Simulation summary

[r2SCAN+U] Mn4B2S6O25 in P-3, (10-11) surface plane, outermost layer O (out of MnO3), subsurface half a layer of O, S, MnO2 (out of MnO3) and O, from the bulk band edges: electron affinity (EA) = 2.61 eV